DFT-HSE06 predicts that the (11-20) surface of Pb2SeTe (R3m) (6.5 Å film) has an electron affinity χ of 3.41 eV.
DFT-HSE06 gives a (100)-oriented film of Rb2MgHF3 (thickness ≈ 10 Å, indexed as {100} in the underlying tetragonal cell, Cs substituted for the outermost Rb) an electron affinity χ of 0.63 eV.
LDA+SOC predicts that an ultrathin sheet of WTe2 (P-6m2, No. 187) (3 ML) has an electron affinity χ of 3.97 eV.
DFT (LDA) predicts that a BaGaGeH(11-20) slab (P3m1, No. 156) (4.3 Å thick film) has an electron affinity χ of 2.84 eV.
DFT-r2SCAN predicts that an Al4NP3(11-20) slab (R3m, No. 160) (5.5 Å thick film) has an electron affinity χ of 4.65 eV.
DFT-r2SCAN gives the (100) surface of Cd2Zn3S2Se3 (Imm2) (6.0 Å film) an electron affinity χ of 3.78 eV.
DFT-r2SCAN gives a CdZn2S3(100) slab (Imm2, No. 44) (7.7 Å thick film) an electron affinity χ of 3.69 eV.
PBEsol+D3(BJ) predicts that an ultrathin sheet of ordered Sb2S0.5Te2.5 (C2/m, No. 12) (layer number N = 1) has an electron affinity χ of 4.17 eV.